non-crystalline Al2O3 with 7.2 surface OH groups per square nanometer, MoO2Cl2 adsorbed on a full inhibitor layer of ethanethiol (bound by EtSH + OH* → C2H5S* + H2O; 4.5 per nm²), less one molecule per cell,, 1.11 nm² periodic slab model; transition-state theory on HSE06-D3(BJ)//r²SCAN+rVV10 (remark: not checked against measurements; one patch of a glass that a learned potential made; the slab has a lower form; with estimated vibrations); Arrhenius activation energy of molecular desorption at 400 °C 1.28 eV; log10 of the first-order rate constant for molecular desorption in s⁻¹ at 250 °C 5.9; log10 of the first-order rate constant for molecular desorption in s⁻¹ at 400 °C 8.6; log10 of the first-order rate constant for molecular desorption in s⁻¹ at 550 °C 10.4
bare Ru(0001) surface, tricarbonyl(trimethylenemethane)ruthenium adsorbed on a full inhibitor layer of thiophene (bound by thiophene → C4H4S*; 2.5 per nm²), less one molecule per cell,, 1.57 nm² periodic slab model; transition-state theory on r²SCAN+rVV10 (remark: not checked against measurements; it binds more strongly between the inhibitors; with estimated vibrations); Arrhenius activation energy of molecular desorption at 250 °C 0.73 eV; log10 of the attempt frequency for molecular desorption in s⁻¹ at 250 °C 17.6; log10 of the first-order rate constant for molecular desorption in s⁻¹ at 150 °C 8.8; log10 of the first-order rate constant for molecular desorption in s⁻¹ at 250 °C 10.5; log10 of the first-order rate constant for molecular desorption in s⁻¹ at 350 °C 11.6
amorphous Si3N4 with surface densities of 4.3 NH2 and 4.3 NH per nm², (ethylcyclopentadienyl)(pyrrolyl)ruthenium adsorbed on a full inhibitor layer of acetylacetone (enol) (bound by Hacac + NH2* → C5H7O2* + NH3; 3.4 per nm²), less one molecule per cell,, 1.16 nm² periodic slab model; transition-state theory on ωB97M-V//r²SCAN+rVV10 (remark: not checked against measurements; one patch of a glass that a learned potential made; the slab has a lower form; with estimated vibrations); Arrhenius activation energy of molecular desorption at 250 °C 0.90 eV; log10 of the first-order rate constant for molecular desorption in s⁻¹ at 150 °C 7.2; log10 of the first-order rate constant for molecular desorption in s⁻¹ at 250 °C 9.3; log10 of the first-order rate constant for molecular desorption in s⁻¹ at 350 °C 10.7
TiN(111) + 1 ML O (next-layer N sites) + 1/3 ML H (on O), TiCl4 adsorbed, 0.93 nm² periodic slab model; transition-state theory on optB88-vdW//r²SCAN+rVV10 (remark: not checked against measurements); Arrhenius activation energy of molecular desorption at 250 °C 0.87 eV; log10 of the first-order rate constant for molecular desorption in s⁻¹ at 150 °C 7.4; log10 of the first-order rate constant for molecular desorption in s⁻¹ at 250 °C 9.4; log10 of the first-order rate constant for molecular desorption in s⁻¹ at 350 °C 10.7; log10 of the first-order rate constant for molecular desorption in s⁻¹ at 450 °C 11.6
bare W(110), MoOCl4 adsorbed on a full inhibitor layer of (dimethylamino)trimethylsilane (bound by SiMe3(NMe2) → SiC5H14N* + ½ H2; 2.0 per nm²), 1.48 nm² cell; transition-state theory on rev-vdW-DF2//r²SCAN+rVV10 (remark: not checked against measurements; the inhibitors move aside, over an unknown barrier; with estimated vibrations); Arrhenius activation energy of molecular desorption at 400 °C 3.91 eV; log10 of the first-order rate constant for molecular desorption in s⁻¹ at 250 °C -19.8; log10 of the first-order rate constant for molecular desorption in s⁻¹ at 400 °C -11.3; log10 of the first-order rate constant for molecular desorption in s⁻¹ at 550 °C -6.0
methylated amorphous SiO2 (a model of SiOCH), with 2.8 Si-CH3 and 1.4 OH per nm², RuO4 adsorbed on a full inhibitor layer of octylphosphonic acid (bound by OctPO3H2 + OH* → PC8H18O3* + H2O; 0.7 per nm²), 1.45 nm² cell; transition-state theory on HSE06-D3(BJ)//r²SCAN+rVV10 (remark: not checked against measurements; one patch of a glass that a learned potential made; the slab may have a lower form; with estimated vibrations); Arrhenius activation energy of molecular desorption at 250 °C 0.38 eV; log10 of the first-order rate constant for molecular desorption in s⁻¹ at 150 °C 10.8; log10 of the first-order rate constant for molecular desorption in s⁻¹ at 250 °C 11.7; log10 of the first-order rate constant for molecular desorption in s⁻¹ at 350 °C 12.3
amorphous TiO2 with 4.1 OH per nm², tricarbonyl(trimethylenemethane)ruthenium adsorbed on a full inhibitor layer of ethanol (bound by EtOH + OH* → C2H5O* + H2O; 4.1 per nm²), 1.46 nm² cell; transition-state theory on r²SCAN+rVV10 (remark: not checked against measurements; one patch of a glass that a learned potential made; with estimated vibrations); Arrhenius activation energy of molecular desorption at 250 °C 0.59 eV; log10 of the attempt frequency for molecular desorption in s⁻¹ at 250 °C 17.6; log10 of the first-order rate constant for molecular desorption in s⁻¹ at 150 °C 10.5; log10 of the first-order rate constant for molecular desorption in s⁻¹ at 250 °C 11.9; log10 of the first-order rate constant for molecular desorption in s⁻¹ at 350 °C 12.8
bare Mo(110), H2O adsorbed on a full inhibitor layer of aniline (bound by aniline → C6H6N* + ½ H2; 2.6 per nm²), 1.54 nm² cell; transition-state theory on optB88-vdW//r²SCAN+rVV10 (remark: r2SCAN+rVV10 missed its lab check on layers' densities and losses); Arrhenius activation energy of molecular desorption at 250 °C 0.17 eV; log10 of the first-order rate constant for molecular desorption in s⁻¹ at 150 °C 11.8; log10 of the first-order rate constant for molecular desorption in s⁻¹ at 250 °C 12.2; log10 of the first-order rate constant for molecular desorption in s⁻¹ at 350 °C 12.5; log10 of the first-order rate constant for molecular desorption in s⁻¹ at 450 °C 12.6
non-crystalline Ta2O5 with 4.7 surface OH groups per square nanometer, bis(ethylcyclopentadienyl)ruthenium adsorbed, 1.27 nm² periodic slab model; transition-state theory on HSE06-D3(BJ)//r²SCAN+rVV10 (remark: not checked against measurements; one patch of a glass that a learned potential made; the slab has a lower form); Arrhenius activation energy of molecular desorption at 250 °C 1.51 eV; log10 of the first-order rate constant for molecular desorption in s⁻¹ at 150 °C -0.2; log10 of the first-order rate constant for molecular desorption in s⁻¹ at 250 °C 3.2; log10 of the first-order rate constant for molecular desorption in s⁻¹ at 350 °C 5.5; log10 of the first-order rate constant for molecular desorption in s⁻¹ at 450 °C 7.2
bare Cu(111), Hf(NO3)4 adsorbed on a full inhibitor layer of acetylacetone (enol) (bound by Hacac → C5H7O2* + ½ H2; 2.7 per nm²), less one molecule per cell,, 1.48 nm² cell; transition-state theory on rev-vdW-DF2//r²SCAN+rVV10 (remark: not checked against measurements; with estimated vibrations); Arrhenius activation energy of molecular desorption at 250 °C 1.35 eV; log10 of the first-order rate constant for molecular desorption in s⁻¹ at 150 °C 1.7; log10 of the first-order rate constant for molecular desorption in s⁻¹ at 250 °C 4.8; log10 of the first-order rate constant for molecular desorption in s⁻¹ at 350 °C 6.9
non-crystalline HfO2 with 6.7 surface OH groups per square nanometer, tetrakis(dimethylamido)hafnium adsorbed on a full inhibitor layer of methoxytrimethylsilane (bound by SiMe3(OMe) + H* → SiC3H9* + CH4O; 2.5 per nm²), less one molecule per cell,, 1.19 nm² periodic slab model; transition-state theory on rev-vdW-DF2//r²SCAN+rVV10 (remark: not checked against measurements; one patch of a glass that a learned potential made; with estimated vibrations); Arrhenius activation energy of molecular desorption at 250 °C 0.72 eV; log10 of the first-order rate constant for molecular desorption in s⁻¹ at 150 °C 10.6; log10 of the first-order rate constant for molecular desorption in s⁻¹ at 250 °C 12.2
hydroxylated m-ZrO2(-111) slab carrying 4.5 bridging OH per nm², tricarbonyl(trimethylenemethane)ruthenium adsorbed on a full inhibitor layer of acetylacetone (enol) (bound by Hacac + OH* → C5H7O2* + H2O; 3.0 per nm²), less one molecule per cell,, 1.33 nm² periodic slab model; transition-state theory on optB88-vdW//r²SCAN+rVV10 (remark: not checked against measurements; the reference layer relaxed to a lower form; with estimated vibrations); Arrhenius activation energy of molecular desorption at 250 °C 0.65 eV; log10 of the first-order rate constant for molecular desorption in s⁻¹ at 150 °C 9.8; log10 of the first-order rate constant for molecular desorption in s⁻¹ at 250 °C 11.3; log10 of the first-order rate constant for molecular desorption in s⁻¹ at 350 °C 12.3